Computed values

* gas-phase ion-pair formation e⁻ + GaH2(OiPr) → GaH2⁻ + OiPr⁺ (rearranged) + e⁻: PBE0-D3(BJ)//ωB97X-D3(BJ) (remark: not checked against measurements) 0 K thermochemical threshold energy 8.42 eV